With DFT-r2SCAN, we obtain for tetragonal As2 Ba2 Mn1 O2 Zn2 (No. 139) a nearest neighbours (Mn–O) of 2.11 Å, a nearest neighbours (Zn–As) of 2.57 Å and a nearest neighbours (Ba–O) of 2.76 Å.
With r2SCAN+rVV10, we obtain for BaGdCuTe3 (Cmcm) a nearest neighbours (Cu–Te) of 2.64 Å, a nearest neighbours (Gd–Te) of 3.04 Å and a nearest neighbours (Ba–Te) of 3.46 Å.
Calculations on Dy2SnS5 (Pbam) with DFT-r2SCAN yield a nearest neighbours (Sn–S) of 2.55 Å and a nearest neighbours (Dy–S) of 2.74 Å.
With DFT-r2SCAN, we obtain for tetragonal Ag1 Bi1 Cu2 F8 (No. 97) a nearest neighbours (Cu–F) of 1.89 Å, a nearest neighbours (Bi–F) of 2.36 Å and a nearest neighbours (Ag–F) of 2.51 Å.
Calculations on orthorhombic Be2 S3 Zn1 (No. 43) with DFT-r2SCAN yield a nearest neighbours (Be–S) of 2.09 Å and a nearest neighbours (Zn–S) of 2.30 Å.
With r2SCAN+rVV10, we obtain for tetragonal As4 Hg2 Si1 Sn1 (No. 82) a nearest neighbours (Si–As) of 2.37 Å, a nearest neighbours (Sn–As) of 2.62 Å and a nearest neighbours (Hg–As) of 2.63 Å.
Calculations on Tl4SiS4 (Cc) with r2SCAN+rVV10 yield a nearest neighbours (Si–S) of 2.12 Å and a nearest neighbours (Tl–S) of 2.92 Å.
With DFT-r2SCAN, we obtain for rhombohedral Co1 Ga1 Se8 V3 (No. 160) a nearest neighbours (Co–Se) of 2.40 Å, a nearest neighbours (Ga–Se) of 2.40 Å and a nearest neighbours (V–Se) of 2.40 Å.
Calculations on rhombohedral Ba7 Ca2 Mn5 O20 (No. 166) with r2SCAN+U yield a nearest neighbours (Mn–O) of 1.66 Å, a nearest neighbours (Ca–O) of 2.17 Å and a nearest neighbours (Ba–O) of 2.68 Å.
With DFT-r2SCAN, we obtain for tetragonal Be4 Se1 Te3 (No. 115) a nearest neighbours (Be–Se) of 2.31 Å and a nearest neighbours (Be–Te) of 2.43 Å.
With DFT-r2SCAN, we obtain for tetragonal Hf1 O6 Ru1 Sr2 (No. 87) a nearest neighbours (Ru–O) of 1.98 Å, a nearest neighbours (Hf–O) of 2.06 Å and a nearest neighbours (Sr–O) of 2.63 Å.
Calculations on PtVO4 (I41md) with DFT-r2SCAN yield a nearest neighbours (V–O) of 1.92 Å and a nearest neighbours (Pt–O) of 1.98 Å.